{"compound": "Zr3Ti2Ga3", "space_group": "P63/mcm", "method": "r²SCAN", "E_form [eV per atom]": -0.59}
{"compound": "PtBrCl", "space_group": "Cm", "method": "HSE06+D3", "E_form [eV per atom]": -0.36}
{"compound": "UTiO5", "space_group": "C2/c, #15", "method": "r²SCAN+rVV10", "E_form [eV per atom]": -3.32}
{"compound": "MgZn2P2", "space_group": "R3m, #160", "method": "r²SCAN", "E_form [eV per atom]": -0.46}
{"compound": "Sr2MgBi2", "space_group": "Ibam", "method": "GGA-PBE", "E_form [eV per atom]": -0.77}
{"compound": "Ir3Be4B", "space_group": "Cmmm, #65", "method": "GGA-PBE", "E_form [eV per atom]": -0.38}
{"compound": "BeP2", "space_group": "Pna21, #33", "method": "HSEsol", "E_form [eV per atom]": -0.39}
{"compound": "RhAsTe", "space_group": "Pmn21", "method": "r²SCAN+rVV10", "E_form [eV per atom]": -0.54}
{"compound": "PbLuAuSe3", "space_group": "Cmcm, #63", "method": "rev-vdW-DF2", "E_form [eV per atom]": -0.90}
{"compound": "LaAcFe2O6", "space_group": "R-3, #148", "method": "r²SCAN+U", "E_form [eV per atom]": -2.84}
{"compound": "SrMnCl4", "space_group": "P21/c, #14", "method": "r²SCAN+U", "E_form [eV per atom]": -2.19}
{"compound": "RhPtGa2", "space_group": "P21, #4", "method": "r²SCAN", "E_form [eV per atom]": -0.67}
{"compound": "ordered YSb0.5As0.5", "space_group": "Fd-3m, #227", "method": "r²SCAN+rVV10", "E_form [eV per atom]": -1.60}
{"compound": "LiFeSiO4", "space_group": "Pc, #7", "method": "r²SCAN+U", "E_form [eV per atom]": -2.40}
{"compound": "Rb3Mn2F7", "space_group": "I4/mmm, #139", "method": "r²SCAN+U+rVV10", "E_form [eV per atom]": -3.03}
{"compound": "K3Mo2Cl9", "space_group": "R3", "method": "GGA-PBE", "E_form [eV per atom]": -1.43}